When Hf on Ge's site in GeSi3 (P-4m2) (an ordered alloy) is calculated with DD-RSH-CAM, the r_min(Hf–Si), charge state q = 0 is 2.59 Å and the distance of the Hf atom from the lattice site, charge 0 is 0.09 Å.